formula, symmetry, system, theory, result
Ir2HfMg, "P4/mmm, No. 123", 193Ir Mössbauer spectrum, r2SCAN meta-GGA, Ir Mössbauer isomer shift with respect to iridium metal 0.43 mm/s
ZnIrNbMg, "F-43m, No. 216", 193Ir Mössbauer spectrum, r2SCAN meta-GGA, Ir Mössbauer isomer shift with respect to iridium metal 0.94 mm/s; Mössbauer quadrupole splitting of iridium 0.00 mm/s
Ta6IrSn, Pm-3, 193Ir Mössbauer spectrum, r2SCAN meta-GGA, Ir Mössbauer isomer shift with respect to iridium metal 1.11 mm/s; Mössbauer quadrupole splitting of iridium 0.00 mm/s
Ir2Tm5, "C2/c, No. 15", 193Ir Mössbauer spectrum, r2SCAN meta-GGA, Ir Mössbauer isomer shift with respect to iridium metal 2.81 mm/s
UIrPt4, F-43m, 193Ir Mössbauer spectrum, r2SCAN meta-GGA, Ir Mössbauer isomer shift with respect to iridium metal -0.76 mm/s; Mössbauer quadrupole splitting of iridium 0.00 mm/s
IrRhSr2Ge2, "Ibam, No. 72", 193Ir Mössbauer spectrum, r²SCAN+rVV10, Ir Mössbauer isomer shift with respect to iridium metal -0.38 mm/s
IrSe2F, R3m, 193Ir Mössbauer spectrum, r²SCAN+rVV10, Ir Mössbauer isomer shift with respect to iridium metal -0.29 mm/s
ThIrBC, P4/nmm, 193Ir Mössbauer spectrum, r2SCAN meta-GGA, Ir Mössbauer isomer shift with respect to iridium metal 0.65 mm/s